With ωB97M-V//ωB97X-D3(BJ), we obtain for gaseous Mg(NH2)(OtBu) (name: amido(tert-butoxo)magnesium) (remark: not checked against measurements) a vertical IE of 8.88 eV, an adiabatic ionization potential with rearrangement of the cation of 8.61 eV, an adiabatic electron affinity of 0.18 eV and a vertical detachment energy (VDE) of the anion of 0.93 eV. With ωB97M-V//ωB97X-D3(BJ), we obtain for gaseous Fe(CO)4(SMe2) (name: tetracarbonyl(dimethyl sulfide)iron) (remark: not checked against measurements; the double hybrid and the other functionals disagree) a vertical IE of 7.33 eV, an adiabatic ionisation potential (AIP) of 6.46 eV and an adiabatic EA (anion relaxes to weakly associated fragments) of 1.14 eV. With ωB97M-V//ωB97X-D3(BJ), we obtain for gaseous Mg(SMe)2 (name: bis(methanethiolato)magnesium) (remark: not checked against measurements) a vertical IE of 8.78 eV, an adiabatic ionisation potential (AIP) of 8.50 eV, a vertical electron affinity EA_v of 0.06 eV, an adiabatic electron affinity of 0.78 eV and a vertical detachment energy (VDE) of the anion of 1.43 eV. Calculations on gaseous Sn(nBu)Cl3 (name: butyltrichlorotin) with PBE0-D3(BJ)//ωB97X-D3(BJ) (remark: not checked against measurements) yield a vertical IE of 10.25 eV, an adiabatic ionisation potential (AIP) of 9.58 eV, a vertical electron affinity EA_v of 0.32 eV, an adiabatic electron affinity of 1.74 eV and a vertical detachment energy (VDE) of the anion of 3.15 eV.